| formula | space group | functional | remark | energy of mixing from Ag5F4Br and Na5F4Br in the I4/m structure [meV/atom] |
|---|---|---|---|---|
| Na3Ag2F4Br | Cm | optB86b-vdW | doubtful: it includes the strain energy of another functional's geometry | 12.44 |